First-principles data

cubic double perovskite Rb2KBiF6 by HSE03 => calculated bandgap energy 5.90 eV
NaFeS$_{2}$ (sodium iron sulfide) [P4$_{1}$2$_{1}$2] by HSEsol => net magnetic moment μ 0.00 μB/atom